Computed values

Li2CrI4 (lithium chromium iodide) [C2/m]
functional: HSE06
first-shell ⟨d⟩ at the I site: 2.977 Å

C9H4IN3S2 [P2_1/c]
functional: HSE06+D3
first-shell ⟨d⟩ at the I site: 2.065 Å

WOI3 [C2/m]
functional: r2SCAN+rVV10
first-shell ⟨d⟩ at the I site: 2.736 Å

C9H3I2NO2S [C2/c]
functional: r2SCAN+D3(BJ)
first-shell ⟨d⟩ at the I site: 2.100 Å

C18H10I2O2S2 [P2_1/c]
functional: r2SCAN+D3(BJ)
first-shell ⟨d⟩ at the I site: 2.088 Å

Cs2TiF2I4 [C2/m]
functional: r²SCAN
first-shell ⟨d⟩ at the I site: 2.798 Å